DFT results

- K-Yb-Mg-Bi compound K2YbMgBi2 (P-4m2, #115), at T = 600 K: r2SCAN+rVV10 50% quantile of the κL-weighted phonon frequency distribution for a 100 nm grain size 27 cm-1, 90% quantile of the κL-weighted phonon frequency distribution for a 100 nm grain size 63 cm-1
- gold aluminum selenide AuAlSe2 (Ibam, #72), at T = 600 K: r2SCAN+rVV10 50% quantile of the κL-weighted phonon frequency distribution for a 100 nm grain size 49 cm-1, 90% quantile of the κL-weighted phonon frequency distribution for a 100 nm grain size 284 cm-1
- 21H-SiC, at T = 600 K: r2SCAN meta-GGA 50% quantile of the κL-weighted phonon frequency distribution for a 100 nm grain size 287 cm-1, 90% quantile of the κL-weighted phonon frequency distribution for a 100 nm grain size 470 cm-1
- zinc molybdenum nitride ZnMoN2 (P63mc, #186), at T = 600 K: r2SCAN meta-GGA 50% quantile of the κL-weighted phonon frequency distribution for a 100 nm grain size 168 cm-1, 90% quantile of the κL-weighted phonon frequency distribution for a 100 nm grain size 287 cm-1
- YPSe2S2 (P-1), at 300 K: r2SCAN+rVV10 50% quantile of the κL-weighted phonon frequency distribution for a 100 nm grain size 36 cm-1, 90% quantile of the κL-weighted phonon frequency distribution for a 100 nm grain size 122 cm-1
- β-GaS, at T = 600 K: r2SCAN+rVV10 50% quantile of the κL-weighted phonon frequency distribution for a 100 nm grain size 83 cm-1, 90% quantile of the κL-weighted phonon frequency distribution for a 100 nm grain size 139 cm-1
- Ca2RuSbO6 (P21/c, #14), at T = 600 K: r2SCAN meta-GGA 50% quantile of the κL-weighted phonon frequency distribution for a 100 nm grain size 85 cm-1, 90% quantile of the κL-weighted phonon frequency distribution for a 100 nm grain size 261 cm-1
- O3-NaCoO2 (R-3m, #166), at T = 600 K: r2SCAN+U 50% quantile of the κL-weighted phonon frequency distribution for a 100 nm grain size 180 cm-1, 90% quantile of the κL-weighted phonon frequency distribution for a 100 nm grain size 361 cm-1
- Sr3(BO3)As (P63/mmc, #194), at T = 600 K: r2SCAN meta-GGA 50% quantile of the κL-weighted phonon frequency distribution for a 100 nm grain size 61 cm-1, 90% quantile of the κL-weighted phonon frequency distribution for a 100 nm grain size 211 cm-1
- eldfellite (NaFe(SO4)2), at T = 300 K: r2SCAN+U 50% quantile of the κL-weighted phonon frequency distribution for a 100 nm grain size 81 cm-1, 90% quantile of the κL-weighted phonon frequency distribution for a 100 nm grain size 301 cm-1
- Mg14CdZnO16 (P4/mmm), at 600 K: r2SCAN meta-GGA 50% quantile of the κL-weighted phonon frequency distribution for a 100 nm grain size 119 cm-1, 90% quantile of the κL-weighted phonon frequency distribution for a 100 nm grain size 360 cm-1
- Al2CO (P-4m2, #115), at T = 300 K: r2SCAN meta-GGA 50% quantile of the κL-weighted phonon frequency distribution for a 100 nm grain size 231 cm-1, 90% quantile of the κL-weighted phonon frequency distribution for a 100 nm grain size 367 cm-1
- CuHg2GaSe4 (I-42m), at 300 K: r2SCAN+rVV10 50% quantile of the κL-weighted phonon frequency distribution for a 100 nm grain size 51 cm-1, 90% quantile of the κL-weighted phonon frequency distribution for a 100 nm grain size 97 cm-1
- BaGa2B2O7 (Cmcm, #63), at T = 600 K: r2SCAN meta-GGA 50% quantile of the κL-weighted phonon frequency distribution for a 100 nm grain size 58 cm-1, 90% quantile of the κL-weighted phonon frequency distribution for a 100 nm grain size 279 cm-1
- iron gold fluoride FeAuF6 (R-3, #148), at T = 300 K: r2SCAN+U 50% quantile of the κL-weighted phonon frequency distribution for a 100 nm grain size 56 cm-1, 90% quantile of the κL-weighted phonon frequency distribution for a 100 nm grain size 144 cm-1
- Sr5As2OSe (Cmc21, #36), at T = 300 K: r2SCAN+rVV10 50% quantile of the κL-weighted phonon frequency distribution for a 100 nm grain size 51 cm-1, 90% quantile of the κL-weighted phonon frequency distribution for a 100 nm grain size 169 cm-1
- chalcopyrite ZnGeSb2, at T = 300 K: r2SCAN+rVV10 50% quantile of the κL-weighted phonon frequency distribution for a 100 nm grain size 56 cm-1, 90% quantile of the κL-weighted phonon frequency distribution for a 100 nm grain size 109 cm-1
- Mn2SiO4 (Pnma, #62), at T = 600 K: r2SCAN+U 50% quantile of the κL-weighted phonon frequency distribution for a 100 nm grain size 79 cm-1, 90% quantile of the κL-weighted phonon frequency distribution for a 100 nm grain size 425 cm-1
- lead actinium gallium oxide PbAc3Ga5O14 (P321, #150), at T = 300 K: r2SCAN meta-GGA 50% quantile of the κL-weighted phonon frequency distribution for a 100 nm grain size 55 cm-1, 90% quantile of the κL-weighted phonon frequency distribution for a 100 nm grain size 311 cm-1
- Sr6TeSe2S3 (C2/m, #12), at T = 600 K: r2SCAN+rVV10 50% quantile of the κL-weighted phonon frequency distribution for a 100 nm grain size 58 cm-1, 90% quantile of the κL-weighted phonon frequency distribution for a 100 nm grain size 113 cm-1
- magnesium gallium rhodium oxide MgGaRhO4 (Imma, #74), at T = 600 K: r2SCAN meta-GGA 50% quantile of the κL-weighted phonon frequency distribution for a 100 nm grain size 121 cm-1, 90% quantile of the κL-weighted phonon frequency distribution for a 100 nm grain size 270 cm-1
- potassium titanium oxide K2Ti4O9 (C2/m, #12), at T = 600 K: r2SCAN meta-GGA 50% quantile of the κL-weighted phonon frequency distribution for a 100 nm grain size 115 cm-1, 90% quantile of the κL-weighted phonon frequency distribution for a 100 nm grain size 586 cm-1
- Ba3AlS4Br (Pnma), at 300 K: r2SCAN+rVV10 50% quantile of the κL-weighted phonon frequency distribution for a 100 nm grain size 37 cm-1, 90% quantile of the κL-weighted phonon frequency distribution for a 100 nm grain size 104 cm-1
- silver magnesium indium sulfide AgMg2InS4 (I-42m, #121), at T = 300 K: r2SCAN meta-GGA 50% quantile of the κL-weighted phonon frequency distribution for a 100 nm grain size 80 cm-1, 90% quantile of the κL-weighted phonon frequency distribution for a 100 nm grain size 151 cm-1
- ordered Ga0.8Al0.2Sb (R3m, #160), at T = 600 K: r2SCAN+rVV10 50% quantile of the κL-weighted phonon frequency distribution for a 100 nm grain size 56 cm-1, 90% quantile of the κL-weighted phonon frequency distribution for a 100 nm grain size 109 cm-1
- RbY(SeO3)2 (Pnma, #62), at T = 300 K: r2SCAN meta-GGA 50% quantile of the κL-weighted phonon frequency distribution for a 100 nm grain size 41 cm-1, 90% quantile of the κL-weighted phonon frequency distribution for a 100 nm grain size 187 cm-1
- copper chromium sulfide Cu2CrS4 (P-42m, #111), at T = 600 K: r2SCAN+rVV10 50% quantile of the κL-weighted phonon frequency distribution for a 100 nm grain size 64 cm-1, 90% quantile of the κL-weighted phonon frequency distribution for a 100 nm grain size 153 cm-1
- Ca2VO3(AsO4) (Cm, #8), at T = 300 K: r2SCAN meta-GGA 50% quantile of the κL-weighted phonon frequency distribution for a 100 nm grain size 85 cm-1, 90% quantile of the κL-weighted phonon frequency distribution for a 100 nm grain size 262 cm-1
- lanthanum manganese oxide La2MnO6 (C2/c, #15), at T = 600 K: r2SCAN+U 50% quantile of the κL-weighted phonon frequency distribution for a 100 nm grain size 61 cm-1, 90% quantile of the κL-weighted phonon frequency distribution for a 100 nm grain size 341 cm-1
- barium gold selenide Ba2AuSe (Pmmn, #59), at T = 300 K: r2SCAN+rVV10 50% quantile of the κL-weighted phonon frequency distribution for a 100 nm grain size 43 cm-1, 90% quantile of the κL-weighted phonon frequency distribution for a 100 nm grain size 72 cm-1
- barium magnesium titanium nitride BaMg3TiN4 (Cm, #8), at T = 600 K: r2SCAN meta-GGA 50% quantile of the κL-weighted phonon frequency distribution for a 100 nm grain size 136 cm-1, 90% quantile of the κL-weighted phonon frequency distribution for a 100 nm grain size 359 cm-1
- NaBa4Sb3O12 (Im-3m, #229), at T = 300 K: r2SCAN meta-GGA 50% quantile of the κL-weighted phonon frequency distribution for a 100 nm grain size 74 cm-1, 90% quantile of the κL-weighted phonon frequency distribution for a 100 nm grain size 266 cm-1